Compound; System; Method; Remark; BE(Ru 3d5/2) relative to the Fermi edge with single-line experimental calibration [eV]; Binding energy offset of the ruthenium 3d5/2 photoemission peak from the substrate's own peak [eV]
1 ML H(fcc)/Ru(0001); "surface Ru atom (bonded to 9 Ru, and to F of the adsorbate; level with the adsorbate-free surface's top heavy atom) beside adsorbed atomic F, at a coverage of 0.99/nm²"; RPBE ΔSCF on r2SCAN+rVV10 geometries; "its lab check passed, but had no case like this; at best metastable, as a reacted form is lower"; 280.26; 0.27